Computed values

compound  space group  functional  remark  result
PtSi(100) (Pnma)/MgO(100) (Fm-3m), fit 2  -  r2SCAN+rVV10  -  minimum distance across the interface d<sub>min</sub> 1.76 angstrom; interfacial dipole 2.39 eV
Fm-3m CaF2(110) on Cmcm InPO4(001)  -  r2SCAN+rVV10 with HSE06 band edges  -  valence band offset of the film with respect to the substrate -3.33 eV; conduction band offset of the film with respect to the substrate 1.64 eV
PtCoO<sub>2</sub>(01-12) (R-3m)/MgCl<sub>2</sub>(0001) (P-3m1) contact  -  r2SCAN+rVV10 with HSE06 band edges  this method failed a lab check: a barrier's change between two metals on one substrate  Schottky barrier height for electrons 2.56 eV; Schottky barrier height for holes 4.44 eV
Ir<sub>4</sub>Si<sub>5</sub>(100) (P2<sub>1</sub>/m)/MgI<sub>2</sub>(0001) (P-3m1) contact  -  r2SCAN+rVV10 with HSE06 band edges  this method failed a lab check: a barrier's change between two metals on one substrate  Schottky barrier height for electrons 1.46 eV; Schottky barrier height for holes 2.68 eV
1L-GaTe in contact with Nb<sub>2</sub>CS<sub>2</sub>  -  r2SCAN+rVV10 with HSE06 band edges  this method failed a lab check: a barrier's change between two contacts, against spectra  Schottky barrier height for electrons 1.78 eV; Schottky barrier height for holes 0.346 eV
Nb<sub>2</sub>O<sub>5</sub>(100) (C2/c)/CoAl<sub>2</sub>O<sub>4</sub>(111) (Fd-3m)  -  r2SCAN+rVV10  -  work of separation 1.58 J/m²; minimum distance across the interface d<sub>min</sub> 1.82 angstrom; interfacial dipole -1.03 eV
Xe(100) (Fm-3m)/Sr<sub>4</sub>As<sub>2</sub>O(001) (I4/mmm)  -  r2SCAN+rVV10  -  work of separation 0.147 J/m²; minimum distance across the interface d<sub>min</sub> 3.80 angstrom; interfacial dipole -0.335 eV
Bi1 In1 Mg1 O6 Zn1  R3  r2SCAN meta-GGA  -  E<sub>f</sub> -1.71 eV/atom
monolayer WSe2 on Ga(010)  -  r2SCAN+rVV10 with HSE06 band edges  this method failed a lab check: a barrier's change between two contacts, against spectra  Schottky barrier height for electrons 0.817 eV; Schottky barrier height for holes 0.932 eV
Pm-3m CoAl(100) on Pbca PdS2(001)  -  r2SCAN+rVV10  this method failed a lab check: work of separation  work of separation 3.12 J/m²
Fm-3m KCl(110) on R-3m RbTbS2(10-14)  -  r2SCAN+rVV10  -  work of separation 0.328 J/m²; minimum distance across the interface d<sub>min</sub> 2.93 angstrom; interfacial dipole -0.199 eV
Pt(100) (Fm-3m)/HfO<sub>2</sub>(111) (P2<sub>1</sub>/c), fit 2  -  r2SCAN+rVV10  this method failed a lab check: work of separation  work of separation 1.45 J/m²